At the PET-MAD-S 1.6 (machine-learned potential) level, BaScAgSe₃ (Cmcm) shows a volume of 25.5 Å³ per atom.